Simulation summary

1. indium monosulfide (InS), two-dimensional structure, in-plane uniaxial ε = +1.5%, ⊥ shortest lattice translation, other dimensions kept constant: PBE softest optical mode frequency at q = 0 (negative if unstable) 42.25 cm-1
2. B2S2Te (space group I41md), P = 4.5 GPa: PBE softest optical mode frequency at q = 0 (negative if unstable) 98.19 cm-1, direction-averaged optical dielectric constant 8.908, isotropically averaged refractive index n(λ → ∞) 2.985
3. B20 ruthenium monosilicide, (001)-plane biaxial strain: +1%: PBEsol softest optical mode frequency at q = 0 (negative if unstable) 161.1 cm-1
4. Ba2PbSnO6 (space group Fm-3m): r2SCAN softest optical mode frequency at q = 0 (negative if unstable) -164.7 cm-1
5. magnesium germanium nitride (MgGeN2) (space group P3m1), P = 6 GPa: PBEsol softest optical mode frequency at q = 0 (negative if unstable) 149.2 cm-1
6. Li2PNO2 (space group Cmc21), +1% biaxial strain in the (010) plane: PBEsol softest optical mode frequency at q = 0 (negative if unstable) 193.2 cm-1, direction-averaged optical dielectric constant 3.017, isotropically averaged refractive index n(λ → ∞) 1.737
7. In3GaSe2S2 (space group P3m1): PBE+D3(BJ) softest optical mode frequency at q = 0 (negative if unstable) 18.94 cm-1
8. SrMn4O8 (space group R-3m): SevenNet-l3i5 (machine-learned potential) softest optical mode frequency at q = 0 (negative if unstable) 80.01 cm-1
9. WMoGe2Si2 (space group P4mm): PET-MAD-S 1.6 (machine-learned potential) softest optical mode frequency at q = 0 (negative if unstable) 133.7 cm-1
10. hexagonal gallium(III) phosphide, +4.5% biaxial strain in (11-20), no Poisson relaxation: PET-MAD-S 1.6 (machine-learned potential) softest optical mode frequency at q = 0 (negative if unstable) 88.28 cm-1
11. LiSbTe2 (space group P-3m1), -1% uniaxial strain along [0001]: vdW-DF-cx softest optical mode frequency at q = 0 (negative if unstable) 66.70 cm-1
12. Sn2CGe (space group P3m1): SevenNet-0 (machine-learned potential) (remark: doubtful: it relaxed to a cell whose proportions differ from the given one's by over 8%) softest optical mode frequency at q = 0 (negative if unstable) 57.20 cm-1
13. HfMoN2 (space group P-6m2): PET-OMat-S (machine-learned potential) softest optical mode frequency at q = 0 (negative if unstable) 123.4 cm-1
14. GaAlO3 (space group R-3c): PBE softest optical mode frequency at q = 0 (negative if unstable) -165.6 cm-1
15. half-Heusler HfPtGe: PET-MAD-S 1.6 (machine-learned potential) softest optical mode frequency at q = 0 (negative if unstable) 166.6 cm-1
16. TiNbNO3 (space group P21), in the unit cell of ZrNbNO3: PBEsol softest optical mode frequency at q = 0 (negative if unstable) 117.1 cm-1, direction-averaged optical dielectric constant 8.668, isotropically averaged refractive index n(λ → ∞) 2.944
17. AuPdCo2Ge4 (space group Pm): PET-OMat-S (machine-learned potential) softest optical mode frequency at q = 0 (negative if unstable) 65.42 cm-1
18. YGa2N3 (space group Immm): rev-vdW-DF2 softest optical mode frequency at q = 0 (negative if unstable) -257.6 cm-1
19. WO3 (space group Pm-3m): r2SCAN softest optical mode frequency at q = 0 (negative if unstable) -273.2 cm-1
20. Sr2ZrTiO6 (space group Fm-3m): LDA softest optical mode frequency at q = 0 (negative if unstable) -156.1 cm-1, direction-averaged optical dielectric constant 5.339, isotropically averaged refractive index n(λ → ∞) 2.311, refractive index difference n_e − n_o 0.000
21. HfSeTe, two-dimensional structure, +1.2% in-plane biaxial strain: PET-OMAD-S (machine-learned potential) softest optical mode frequency at q = 0 (negative if unstable) 86.90 cm-1
22. lanthanum diiodide (LaI2), two-dimensional structure: PBE softest optical mode frequency at q = 0 (negative if unstable) 62.49 cm-1
23. HfO2 (space group P42/nmc), +1% biaxial strain in the (001) plane: CHGNet 0.3.0 (machine-learned potential) softest optical mode frequency at q = 0 (negative if unstable) 35.71 cm-1
24. LiCa4GaAs4 (space group Cm): PET-OMat-S (machine-learned potential) softest optical mode frequency at q = 0 (negative if unstable) 78.55 cm-1